Simulation summary

At the DFT (r2SCAN) level, an ordered alloy with Ir substituting for 1 of 8 Ti atoms in TiN (Fm-3m, #225) (neutral Ti7IrN8 cell of symmetry Fm-3m, in tension along [100], other stresses relaxed) shows an energy relative to the unstrained structure at 27.5% tensile strain of 252.9 meV per atom.
At the DFT (r2SCAN) level, ZrN (Fm-3m, #225) (in biaxial tension in (110), equal strains in the plane, free along its normal) shows an elastic strain energy per atom under a biaxial strain of 0.8% of 2.4 meV per atom, an elastic strain energy per atom under a biaxial strain of 2% of 14.4 meV per atom, an elastic strain energy per atom under a biaxial strain of 4% of 55.7 meV per atom, an elastic strain energy per atom under a biaxial strain of 6% of 122.0 meV per atom and an elastic strain energy per atom under a biaxial strain of 8% of 210.1 meV per atom.